{"formula": "Ir5Ni", "sg": "P4/mmm", "case": "+2% biaxial strain in the (110) plane, other dimensions held", "xc": "HSE12", "near-Fermi-level density of states (DOS, window half-width ≈ 0.2 eV) [states/eV per atom]": 0.618, "strain energy [meV per atom]": 26.61, "average in-plane stress (tensile positive) [GPa]": 15.02}
{"formula": "HfZr3C4", "sg": "Cmmm", "xc": "PET-OMat-S (machine-learned potential)", "heat of formation [eV/atom]": -0.94}
{"formula": "GaIr3", "sg": "Cmmm", "xc": "HSE06", "volume per atom [A^3/atom]": 14.0}
{"formula": "MoSn2", "sg": "I4/mcm", "xc": "HSE06", "volume per atom [A^3/atom]": 20.5}
{"formula": "Mg3Mn2HgS6", "sg": "P3m1", "xc": "PBEsol", "remark": "not the ground state", "incompressibility [GPa]": 61}
{"formula": "Al4In4PAs7", "sg": "R3m", "xc": "r2SCAN", "heat of formation [eV/atom]": -0.49}
{"formula": "MoNb3W4", "sg": "Cm", "case": "(001) in-plane biaxial strain of -0.75%", "xc": "r2SCAN", "volume per atom [A^3/atom]": 16.4}
{"formula": "gold (Au)", "sg": "R-3m", "xc": "WC", "near-Fermi-level density of states (DOS, window half-width ≈ 0.2 eV) [states/eV per atom]": 0.295}
{"formula": "CaAc2O4", "sg": "I4/mmm", "xc": "SCAN", "remark": "doubtful: it includes the strain energy of another functional's geometry", "heat of formation [eV/atom]": -3.32}
{"formula": "Hf3TiZr4N2", "sg": "Fmmm", "xc": "optB86b-vdW", "remark": "doubtful: it includes the strain energy of another functional's geometry", "mixing energy relative to Hf2Zr2N and Ti2Zr2N in the P4/mmm structure [meV per atom]": 6.417}
{"formula": "LuLiTe2", "sg": "R-3m", "xc": "PET-MAD-S 1.6 (machine-learned potential)", "GH [GPa]": 22.64, "E_VRH [GPa]": 56.05, "stiffness matrix element C11 [GPa]": 79.23, "stiffness matrix element C12 [GPa]": 18.55, "stiffness matrix element C13 [GPa]": 18.03, "stiffness matrix element C33 [GPa]": 56.76}
{"formula": "Ti4C2PSe", "sg": "P-6m2", "xc": "r2SCAN", "heat of formation [eV/atom]": -1.21}
{"formula": "Al2Ga2ScN5", "sg": "R3m", "case": "(0001) in-plane biaxial strain of +1%", "xc": "HSE06", "calculated direct band gap [eV]": 3.710, "strain energy [meV per atom]": 3.012, "average in-plane stress (tensile positive) [GPa]": 4.108}
{"formula": "cobalt monoboride (CoB)", "sg": "I4_1/amd", "xc": "HSE06", "near-Fermi-level density of states (DOS, window half-width ≈ 0.2 eV) [states/eV per atom]": 0.277}
{"formula": "CoAl2", "sg": "I4/mmm", "xc": "optPBE-vdW", "remark": "without LO-TO splitting", "highest Γ-point phonon frequency [cm-1]": 449}
{"formula": "V4C3", "sg": "C2/m", "xc": "WC", "remark": "doubtful: it includes the strain energy of another functional's geometry", "relative energy E_rel (reference: Cmmm structure) [meV per atom]": 33.29}
{"formula": "Rb2AuCuTe2", "sg": "C2/m", "xc": "PET-OMAD-S (machine-learned potential)", "incompressibility [GPa]": 14}
{"formula": "silicon diselenide (SiSe2)", "sg": "Ibam", "case": "at 6 gigapascals", "xc": "LDA", "volume per atom [A^3/atom]": 21.4}
{"formula": "Ga2Br4ICl", "sg": "Cm", "xc": "rVV10", "CBM effective mass [m₀]": 0.89}
{"formula": "V4Zr3HfGe4", "sg": "I4mm", "xc": "SOGGA", "near-Fermi-level density of states (DOS, window half-width ≈ 0.4 eV) [states/eV per atom]": 0.484}
{"formula": "GaCaBa", "sg": "I4mm", "xc": "PBEsol", "θD from elastic constants [K]": 188.2}
{"formula": "GaIn5P4As2", "sg": "P1", "xc": "PET-OMAD-S+D3(BJ) (machine-learned potential)", "incompressibility [GPa]": 68}
{"formula": "Li6PN", "sg": "P-6m2", "case": "superlattice period 1 + 1", "xc": "PBEsol", "volume per atom [A^3/atom]": 11.5}
{"formula": "In4Al2AsSb5", "sg": "P3m1", "case": "+2% biaxial strain in the (0001) plane", "xc": "PET-OMat-S (machine-learned potential)", "strain energy [meV per atom]": 7.298, "average in-plane stress (tensile positive) [GPa]": 1.693}